Computed values

α-GeTe (space group #160), zinc in an interstitial position (Znᵢ) by HSE (remark: a lower state may be missing; spin-orbit coupling matters here, and is left out; this method missed its lab check) -> (+2/0) level relative to the valence band maximum 0.44 eV, (+2/0) level's depth below the conduction band minimum 0.29 eV
vacancy of W beside O on Se's site in free-standing monolayer 2H-WSe2 by dielectric-dependent range-separated hybrid r²SCAN (remark: such values missed their lab check) -> (-1/-2) level relative to the valence band maximum 2.29 eV, (-1/-2) level's depth below the conduction band minimum 0.29 eV, (-1/-2) charge transition level relative to the vacuum level -3.48 eV
wurtzite CdSe (space group P63mc), P on Cd's site by r²SCAN+rVV10 with HSE06 band edges (remark: spin-orbit coupling matters here, and is left out; a charge may not be stable) -> (+2/+1) level relative to the valence band maximum 0.25 eV, (+2/+1) level's depth below the conduction band minimum 1.34 eV
a-SiOₓ with x = 1.75 and one extra Al atom, cell average, taking the minimum-energy configuration from each cell by r²SCAN+rVV10 on r²SCAN geometries (remark: not checked against measurements; the glass is a bond-switching model) -> (+3/+1) level relative to the valence band maximum 0.19 eV, (+1/0) level relative to the valence band maximum 2.86 eV
CO occupying one selenium site in suspended monolayer InSe by HSE (remark: a charge is only barely stable; such values missed their lab check) -> (+2/+1) level relative to the valence band maximum 0.03 eV, (+2/+1) level's depth below the conduction band minimum 2.24 eV, (+2/+1) charge transition level relative to the vacuum level -6.40 eV
low quartz (SiO₂), rhenium-on-silicon substitution (Re_Si) by HSE (remark: spin-orbit coupling matters here, and is left out; less sure for a partly filled d or f shell; the host's gap may be too narrow) -> (-1/-2) level relative to the valence band maximum 6.55 eV, (-1/-2) level's depth below the conduction band minimum 1.28 eV
4H-SiC (space group #186), gadolinium-on-carbon substitution (Gd_C), site 2a, first coordination shell 4 × Si, average site–Si distance 1.89 Å by r²SCAN with HSE06 band edges (remark: the host's gap may be too narrow; this method missed its lab check; 4f levels left out) -> (+2/+1) level relative to the valence band maximum 2.07 eV, (+2/+1) level's depth below the conduction band minimum 1.07 eV
cubic diamond (C), substitutional gallium dopant (Ga_C), global-minimum configuration found for each charge state by DD-r²SCAN -> (0/-1) level relative to the valence band maximum 1.13 eV, pressure coefficient of ε(0/-1) − E_V 1 meV/GPa, ∂(E_CBM − ε(0/-1))/∂P 5 meV/GPa
N_O defect in a-In-Ga-Zn-O with a cation ratio of In:Ga:Zn = 2:1:2, O site with d(O–Zn) = 1.96 Å and d(O–In) = 2.10, 2.18, 2.33 Å in the defect-free cell by r²SCAN (remark: a learned potential made the glass; not checked against measurements, and a related check on crystals missed; one site in one model; may include the glass's own relaxation; includes a lasting rearrangement of the glass) -> (+1/-1) level relative to the valence band maximum 1.15 eV
single Ba atom inserted into an organosilicate glass network (SiCOH) with a 2:3 ratio of methyl groups to Si atoms, cell average, taking the minimum-energy configuration from each cell by DD-PBE0 on r²SCAN geometries (remark: not checked against measurements; the glass is a bond-switching model) -> (+2/0) level relative to the valence band maximum 6.63 eV
C-for-Te substitution in a freestanding monolayer of GaTe by dielectric-dependent range-separated hybrid r²SCAN (remark: the defect holds the carrier little better than the perfect sheet does; a charge is only barely stable; such values missed their lab check) -> (+1/0) level relative to the valence band maximum 0.20 eV, (+1/0) level's depth below the conduction band minimum 2.63 eV, (+1/0) charge transition level relative to the vacuum level -5.89 eV
In_Ge substitutional impurity in free-standing monolayer GeS with a puckered honeycomb lattice by HSE (remark: such values missed their lab check) -> (+1/0) level relative to the valence band maximum 0.59 eV, (+1/0) level's depth below the conduction band minimum 1.87 eV, (+1/0) charge transition level relative to the vacuum level -5.00 eV, (0/-1) level relative to the valence band maximum 1.18 eV, (0/-1) level's depth below the conduction band minimum 1.28 eV, (0/-1) charge transition level relative to the vacuum level -4.41 eV
monoclinic HfO₂, silver-on-hafnium substitution (Ag_Hf), global-minimum configuration found for each charge state by HSE (remark: not checked against measurements) -> (-2/-3) level relative to the valence band maximum 2.95 eV, pressure coefficient of ε(-2/-3) − E_V 34 meV/GPa, ∂(E_CBM − ε(-2/-3))/∂P -34 meV/GPa
rhombohedral ZnInGaO₄ (space group #160), silver-on-zinc substitution (Ag_Zn) by HSE (remark: less sure for a partly filled d or f shell; a charge may not be stable; the carriers may be the host's own; the host's gap may be too narrow) -> (+2/+1) level relative to the valence band maximum 0.03 eV, (+2/+1) level's depth below the conduction band minimum 3.01 eV
wurtzite CdS (space group #186), phosphorus-on-sulfur substitution (P_S) by HSE (remark: a charge may not be stable; not checked against measurements) -> (+1/0) level relative to the valence band maximum 0.62 eV, (+1/0) level's depth below the conduction band minimum 1.61 eV, (0/-1) level relative to the valence band maximum 0.81 eV, (0/-1) level's depth below the conduction band minimum 1.42 eV [experimental value: CdS (P63mc): defect level above the valence band = 0.12 eV (for P, acceptor, shallower of two listed levels), defect level above the valence band = 120 meV (for P, acceptor, shallower of two levels)]
h-BN, barium-on-boron substitution (Ba_B) by r²SCAN+rVV10 with HSE06 band edges + a polaron self-interaction correction (remark: the host's gap may be too narrow; this method missed its lab check) -> (0/-1) level relative to the valence band maximum 2.71 eV, (0/-1) level's depth below the conduction band minimum 2.80 eV
zinc blende GaAs, arsenic monovacancy (V_As), M_tot = 0 μ_B at q = +1, M_tot = 1 μ_B at q = 0 by r²SCAN (remark: one charge is never the lowest (negative U); this method missed its lab check) -> (+1/0) level relative to the valence band maximum 0.64 eV, (+1/0) level's depth below the conduction band minimum 0.31 eV
O interstitial in amorphous In-Zn-O (In:Zn = 1:1), site with a peroxo group for q = 0, binding Zn (1.96 Å) and In (2.13 Å) through one O, Zn (1.92 Å) and In (2.35 Å) through the other by r²SCAN (remark: a learned potential made the glass; not checked against measurements, and a related check on crystals missed; one site in one model) -> (0/-2) level relative to the valence band maximum 0.17 eV
ZrO2 (space group Pca21), Mo on Zr's site by HSE (remark: less sure for a partly filled d or f shell; a charge may not be stable; the host's gap may be too narrow) -> (-1/-2) level relative to the valence band maximum 5.08 eV, (-1/-2) level's depth below the conduction band minimum 0.45 eV, (-2/-3) level relative to the valence band maximum 5.21 eV, (-2/-3) level's depth below the conduction band minimum 0.32 eV
N on O's site in amorphous In-Zn oxide (In:Zn = 1:3), at an O site originally bonded to Zn at 1.95 Å, Zn at 1.98 Å, Zn at 2.01 Å, In at 2.22 Å by r²SCAN (remark: a learned potential made the glass; not checked against measurements, and a related check on crystals missed; one site in one model; the holes would rather be in the valence band) -> (+1/-1) level relative to the valence band maximum -0.01 eV
vanadium on W's site beside a vacancy of S in free-standing monolayer 2H-WS2 by HSE (remark: such values missed their lab check) -> (-1/-2) level relative to the valence band maximum 2.60 eV, (-1/-2) level's depth below the conduction band minimum -0.24 eV, (-1/-2) charge transition level relative to the vacuum level -3.51 eV
alpha-Al₂O₃, hydrogen–oxygen complex (Hᵢ–Oᵢ), global-minimum configuration found for each charge state by r²SCAN (remark: not checked against measurements) -> (+1/-1) level relative to the valence band maximum 2.69 eV, pressure coefficient of ε(+1/-1) − E_V 5 meV/GPa, ∂(E_CBM − ε(+1/-1))/∂P 45 meV/GPa
hexagonal La₂O₃, vanadium-on-lanthanum substitution, global-minimum configuration found for each charge state by DD-r²SCAN (remark: not checked against measurements) -> (+1/0) level relative to the valence band maximum 3.26 eV, pressure coefficient of ε(+1/0) − E_V -17 meV/GPa, ∂(E_CBM − ε(+1/0))/∂P 21 meV/GPa
cubic ordered InAs₀.₂₅P₀.₇₅ (space group #215), zinc in an interstitial position (Znᵢ), ordered alloy by DD-RSH-CAM + a hydrogenic model with r²SCAN's band mass (remark: a lower state may be missing; this method missed its lab check) -> (+2/+1) level relative to the valence band maximum 1.15 eV, (+2/+1) level's depth below the conduction band minimum 0.03 eV